{"formula": "Al2PCl", "sg": "Pmn21", "xc": "DFT (PBE)", "remark": "without LO-TO splitting", "highest zone-center phonon [cm-1]": 564}
{"formula": "L12 Ag3Au", "xc": "DFT (PBEsol)", "remark": "without LO-TO splitting", "highest zone-center phonon [cm-1]": 173}